Calculations on a near-interface N dangling bond with mixed back bonds (two Ga, one Al) for Si3N4 on polar-oriented Al0.25Ga0.75N (1.0 Å into the Al0.25Ga0.75N from interface 2, the N face, (000-1), of Al0.25Ga0.75N against Si3N4, total charge +1, reaction: N-H + H on an anion → bare N + H2) with r²SCAN (remark: one path at one site in one model; the bonds that change differ from those named; a doubtful saddle; no saddle lies above both ends; more than one step, with one saddle converged; a lower spin state wasn't relaxed; not checked against measurements) yield an energy of the transition structure minus the summed energies of a lone neutral dangling bond, a gas-phase H2 molecule and a hole at the Al0.25Ga0.75N VB maximum of -0.56 eV.